Calculated properties

GGA-PBEsol run on SnGeO4 [Cmmm], -1.5% uniaxial strain along [001] finished: lattice constant a = 6.498 angstrom, b-axis lattice constant = 6.587 angstrom, c lattice constant = 3.008 angstrom, density ρ = 6.587 g/cm³, mean NN distance = 1.930 angstrom, shortest Sn nearest-neighbour distance = 2.020 angstrom
GGA-PBE run on TiVWGe6 [#3], uniaxial [010] strain of -1.2% finished: lattice constant a = 4.893 angstrom, b-axis lattice constant = 6.620 angstrom, c lattice constant = 4.904 angstrom, density ρ = 8.658 g/cm³, mean NN distance = 2.606 angstrom, shortest Ti nearest-neighbour distance = 2.632 angstrom